Simulation summary

Crystal, System, Method, Remark, Result
"missing O atom with N added, near the boundary of amorphous Al2O3 on amorphous InGaZnO4", 2.5 Å into the amorphous InGaZnO4 from interface 2, HSE06, one site in one model; includes a wider rearrangement of the stack; not checked against measurements, "E_bind of N (isolated-atom reference, positive = stable against loss of the atom), EF at the amorphous InGaZnO4 CBM 5.07 eV"
an O vacancy with added N near the interface of amorphous Al2O3 on amorphous In3GaZn2O8, 0.4 Å into the amorphous Al2O3 from interface 1, HISS, one site in one model; a lower structure may be missing; not checked against measurements, "binding energy of N relative to a free N atom (positive if bound), charge state +2 before and after binding 0.57 eV; dissociation energy for release of a free N atom, EF = E_VBM of a-In3GaZn2O8 0.57 eV; N binding energy with EF at midgap of a-In3GaZn2O8 (free-atom reference, positive = bound) 0.57 eV; E_bind of N (isolated-atom reference, positive = stable against loss of the atom), EF at the amorphous In3GaZn2O8 CBM 4.10 eV"
"near-interfacial V_O defect with one N atom added, a-SiO2 on a-InGaZnO4, model #2", 1.3 Å into the amorphous InGaZnO4 from interface 2, r2SCAN, one site in one model; a lower structure may be missing; the passivant doesn't stay bonded at the defect; includes a wider rearrangement of the stack; an unsure charge correction; not checked against measurements, "dissociation energy for release of a free N atom, EF = E_VBM of a-InGaZnO4 3.27 eV"
"missing O atom with N added, near the boundary of amorphous Al2O3 on amorphous InGaZn4O7", 0.2 Å into the amorphous Al2O3 from interface 1, r2SCAN, one site in one model; a nearby site is lower; a lower state of another sort isn't counted; a lower structure may be missing; not checked against measurements, "dissociation energy for release of a free N atom, EF = E_VBM of a-InGaZn4O7 1.93 eV; N binding energy with EF at midgap of a-InGaZn4O7 (free-atom reference, positive = bound) 3.23 eV; E_bind of N (isolated-atom reference, positive = stable against loss of the atom), EF at the amorphous InGaZn4O7 CBM 5.21 eV"